First-principles data

Formula, Space group, Functional, Result, experimental value
Bi₂ZnTiMoO₉, #5, r²SCAN+rVV10, density 7.12 g/cm³; energy above competing phases 56 meV/atom; cohesive energy 5.17 eV/atom, -
ScSbS₃, #62, r2SCAN, density 3.69 g/cm³; energy above competing phases 0 meV/atom; cohesive energy 4.32 eV/atom, -
Y₂MoO₆, #13, r2SCAN, density 5.51 g/cm³; cohesive energy 6.63 eV/atom, -
Cr3GeC6Te2, P-6m2, r2SCAN, density 4.55 g/cm³; cohesive energy 5.47 eV/atom; states at Fermi level 0.185 per eV per atom, -
Ru3Ir2ZnSi4, P4/mmm, r2SCAN, density 11.23 g/cm³; energy above competing phases 22 meV/atom; cohesive energy 5.90 eV/atom; states at Fermi level 0.25 per eV per atom, -
Sc₂CoAl₃, #194, r2SCAN, density 3.85 g/cm³; energy above competing phases -19 meV/atom; cohesive energy 4.46 eV/atom; states at Fermi level 0.23 per eV per atom, -
Mn₃Co₂As₅, #194, r2SCAN, density 6.87 g/cm³; energy above competing phases 27 meV/atom; cohesive energy 3.68 eV/atom; states at Fermi level 0.42 per eV per atom, -
Sn₃V₄O₁₆, #12, r2SCAN, density 4.36 g/cm³; energy above competing phases 39 meV/atom; cohesive energy 5.39 eV/atom, -
Lu₃CuO₆, #2, r²SCAN+U+rVV10, density 9.42 g/cm³; energy above competing phases 32 meV/atom, -
BaZn₂As₂, #164, r2SCAN, density 5.73 g/cm³; energy above competing phases 40 meV/atom, -
rock-salt ScN, -, r2SCAN, density 4.30 g/cm³; cohesive energy 6.59 eV/atom, "density = 4.21 g/cm³ (B1), cohesive energy = 6.7 eV per atom (rock-salt)"
CsK4NaIn2NHS5, P1, r²SCAN+rVV10, density 2.96 g/cm³; energy above competing phases 67 meV/atom; cohesive energy 3.27 eV/atom, -
BaAg₂GeS₄, #121, r²SCAN+rVV10, density 4.95 g/cm³; energy above competing phases -31 meV/atom; cohesive energy 4.05 eV/atom, "density = 4.93 g/cm³ (tetragonal, calculated from X-ray cell)"
Y₅N₆, #139, r2SCAN, density 5.63 g/cm³; energy above competing phases 162 meV/atom; cohesive energy 6.11 eV/atom; states at Fermi level 0.20 per eV per atom, -
TiHg, #129, r2SCAN, density 10.79 g/cm³; energy above competing phases 80 meV/atom; cohesive energy 2.62 eV/atom; states at Fermi level 0.54 per eV per atom, -
BaCo₂(AsO₄)₂, #148, r²SCAN+U, density 5.19 g/cm³; energy above competing phases -28 meV/atom, -